DFT results

1. VTiO4 in Cmmm, (010) surface, thickness t = 13.0 Å: SevenNet-0 (machine-learned potential) surface energy 0.36 J/m2